Calculated properties

Formula	Symmetry	Functional	Result
Y<sub>2</sub>Mn<sub>3</sub>Al<sub>9</sub>(110)	Cmcm, no. 63	r2SCAN	specific surface energy 1.42 J/m2
Na<sub>2</sub>B<sub>7</sub>C<sub>2</sub>N<sub>4</sub>H<sub>3</sub>	Pm, no. 6	HSE06	computed bandgap 2.67 eV
Os<sub>4</sub>Ir<sub>5</sub>	I4/mmm, no. 139	r2SCAN	bulk modulus 390 GPa
GeSi(01-15)	R-3m, no. 166	r2SCAN	specific surface energy 1.18 J/m2
HgZnO<sub>2</sub>	R-3m, no. 166	HSE06	computed lowest direct bandgap 2.48 eV; computed E<sub>gap</sub> with SO coupling 2.43 eV; D<sub>calc</sub> 9.06 g/cm^3; energy relative to competing phases 90 meV per atom
ReB	P-6m2, no. 187	r2SCAN	atomic volume 10.6 Å^3/atom
CuMnS<sub>2</sub>	C2/m, no. 12	r2SCAN	highest magnetic moment on any atom 4.03 μB; μ<sub>0M</sub> 0.75 T; magnitude of the spin polarisation P at the Fermi energy 100 %
CoPt<sub>3</sub>Al<sub>4</sub>	Im-3m, no. 229	r2SCAN	highest magnetic moment on any atom 1.55 μB; μ<sub>0M</sub> 0.17 T; magnitude of the spin polarisation P at the Fermi energy 7 %; lowest energy among non-FM spin configurations, referenced to FM 10 meV per magnetic atom
HgSnSCl<sub>2</sub>	Cmcm, no. 63	r2SCAN	D<sub>calc</sub> 5.50 g/cm^3; energy relative to competing phases 24 meV per atom; cohesive energy (E<sub>coh</sub>) 2.61 eV/atom
Na<sub>2</sub>PdPtCuAg	Cm, no. 8	r2SCAN	D<sub>calc</sub> 8.14 g/cm^3; energy relative to competing phases 19 meV per atom; cohesive energy (E<sub>coh</sub>) 3.31 eV/atom; density of states at the Fermi energy 0.32 per eV per atom
LiB38N38	P-3	r²SCAN+rVV10	modulus of elasticity in shear 100 GPa; modulus of elasticity in tension 245 GPa
Mg4InGa7Te16	P1	r2SCAN	ΔE<sub>f</sub> -0.59 eV/atom